compound; symmetry; method; remark; result
Pd₈Ga₆SnGe; R3, no. 146; MACE-MPA-0 (machine-learned potential); -; bulk modulus B_0 109 GPa
H₂Al₂TeSeO₁₀; C2, no. 5; GGA-PBEsol; doubtful: the cell and its end members may not have kept one structure; energy relative to the composition-weighted average of HAlTeO₅ and HAlSeO₅ in their C2/c forms 5.912 meV atom⁻¹